formula & symmetry & case & theory & remark & result \\
\hline
Mo$_4$SSe$_7$ & Pm & uniaxial [100] strain of -2% & GFN1-xTB (tight binding) & doubtful: it relaxed to a cell whose proportions differ from the given one's by over 8% & electron effective mass 1.07 electron masses \\
HfSi4C3Ge2 & R3m & - & DFT-LDA & doubtful: it includes the strain energy of another functional's geometry & formation energy 0.03 eV per atom \\